DFT results

orthorhombic CaMg5ZnCu (Imm2, orthorhombic) / DFT-PBEsol (remark: doubtful: the cell and its end members may not have kept one structure) / excess enthalpy over a mechanical mixture of Immm CaMg5Cu2 and Immm CaMg5Zn2 3.303 meV per atom